compound & space group & system & functional & result \\
\hline
SrCaNF & No. 160 & (112̄0) slab, 10.8 Å thick & HSE06 & mean nearest-neighbour distance 2.360 Å; geometric slab thickness excluding atomic radii 9.338 Å; shortest interatomic contact 2.287 Å \\
MnCr₂TaO₈ & - & (010) surface slab, thickness ≈ 10 Å, indices referred to the ordered cell, S substituted for the outermost O & PBEsol & mean nearest-neighbour distance 1.919 Å; vertical distance between the top and bottom atoms 10.78 Å \\
Tl₂Se₃ & No. 15 & (010) slab, 6.3 Å thick & r2SCAN & mean nearest-neighbour distance 2.689 Å; geometric slab thickness excluding atomic radii 4.126 Å; shortest interatomic contact 2.380 Å \\
anti-Ruddlesden-Popper Na₄OI₂ & - & (100) slab, 11.6 Å thick & HSE06 & mean nearest-neighbour distance 2.557 Å; geometric slab thickness excluding atomic radii 9.486 Å; shortest interatomic contact 2.244 Å \\
LaAg₈Te₆ & No. 148 & (101̄1) slab, 12.6 Å thick & PBEsol & mean nearest-neighbour distance 2.764 Å; geometric slab thickness excluding atomic radii 12.32 Å; shortest interatomic contact 2.658 Å \\
cubic CaF₂ & - & (311) slab, 16.3 Å thick & HSE06 & mean nearest-neighbour distance 2.272 Å; geometric slab thickness excluding atomic radii 15.52 Å; shortest interatomic contact 2.107 Å \\
Nb₅In & No. 123 & (110) slab, 9.6 Å thick & r2SCAN & mean nearest-neighbour distance 2.755 Å; geometric slab thickness excluding atomic radii 8.141 Å; shortest interatomic contact 2.642 Å \\
Ni₃Bi₂Te₂ & No. 12 & (110) slab, 11.3 Å thick & r2SCAN & mean nearest-neighbour distance 2.522 Å; geometric slab thickness excluding atomic radii 10.05 Å; shortest interatomic contact 2.443 Å \\